Simulation summary

## Cu2MoWO7 (P-1)
r2SCAN+rVV10 results
remark: doubtful: it includes the strain energy of another functional's geometry
energy of mixing from Cu2Mo2O7 and Cu2W2O7 in the P-1 structure: -3.673 meV/atom